Calculated properties

Crystal	Symmetry	System	Theory	Remark	Result
insertion reaction RuCl2(CO)3 + SiCl2 → Ru(SiCl3)Cl(CO)3 in the gas phase	-	-	CCSD(T)//ωB97X-D3(BJ)	the same calculation in ωB97M-V missed its lab check on transition metals' reaction enthalpies	enthalpy change of the reaction at 298 K -295.2 kJ mol⁻¹
the aqueous cleavage of the Ta-O bond of TaO(OH)2-OTaO(OH)2 (a cluster model of Ta2O5) by H3PO4	-	3 further explicit waters, etchant at 1 mol/L, a path on which the metal first binds the new group	ωB97M-V/SMD//B3LYP-D4	this method missed its lab check; includes the metal's uptake of water; the metal may hold too few waters; forms with a further bridge, which can be much lower, were left out	electronic energy of the second saddle point (H transfer) relative to the separated-reactant asymptote -160.1 kJ mol⁻¹
reaction HCOOH* → HCO* + OH* on Rh(211) precovered with 1.7 (MeCp) per nm²	-	simulation cell of 1.78 nm² in the surface plane	harmonic transition-state theory on r2SCAN+rVV10//rev-vdW-DF2	the same calculation in rev-vdW-DF2 missed its lab check on clean surfaces' barriers; the layer has a lower arrangement that the search missed; any barrier to entering the layer is left out; the slab's lower magnetic state isn't used	log10 of the reactive sticking coefficient at 300 °C, neglecting site blocking by the layer 0.0
ordered GeSe0.25S0.75	P-1	O_S, ordered compound, not a random alloy, Wyckoff site 2i, 3 × Ge at d_avg = 2.43 Å	r2SCAN+rVV10 with HSE06 band edges	a charge may not be stable; a further charge may be stable	highest stable charge state 0.00 e; lowest charge state that is stable -2 e